Compound & System & Functional & Remark & Nearest-neighbour distance d$_{NN}$ of Pd (neighbour: S), charge 0 [Å] & Displacement of Pd from the lattice site in charge state 0 [Å] & Nearest-neighbour distance d$_{NN}$ of Pd (neighbour: S), charge -1 [Å] & Displacement of Pd from the lattice site in charge state -1 [Å] & Nearest-neighbour distance d$_{NN}$ of Pd (neighbour: S), charge -3 [Å] & Displacement of Pd from the lattice site in charge state -3 [Å] \\
\hline
2H-moly disulfide & palladium incorporated on the molybdenum sublattice & HSE06 hybrid DFT & this charge state isn't settled & 2.31 & 0.53 & 2.30 & 0.57 & 2.30 & 0.59 \\